[ωB97X-D3(BJ)] the product complex of the gas-phase protolysis Rh(hfac)(CO)2 + CH3CH(CH3)OH → Rh(CH3CH(CH3)O)(CO)2 + Hhfac, singlet; Hhfac: hexafluoroacetylacetone (enol), hfac: hexafluoroacetylacetonate: O-H Mayer bond order (additional bond between the two reactants) = 0.12, total Hirshfeld charge on the first reactant's atoms = 0.00 e